DFT results

## In on Si's site near the interface of pseudomorphic Si0.75Ge0.25 on Si(001), within Si$_{0.75}$Ge$_{0.25}$, 3.4 Å from interface no. 1
HSE results
remark: one site in one model; one charge is only metastable; this method missed its lab check
0/-1 trap level above the Si$_{0.75}$Ge$_{0.25}$ valence band edge: -0.04 eV

## silicon vacancy (V_Si) near the interface of SiO$_2$ with (001)-oriented Si$_{0.75}$Ge$_{0.25}$ coherently strained to silicon, within Si$_{0.75}$Ge$_{0.25}$, 3.5 Å from interface no. 1
TASK results
remark: one site in one model; one charge is only metastable; a nearby site is lower; a lower state of another sort isn't counted; includes a wider rearrangement of the stack; the same calculation in HSE06 missed its lab check
+1/0 trap level above the Si$_{0.75}$Ge$_{0.25}$ valence band edge: -0.53 eV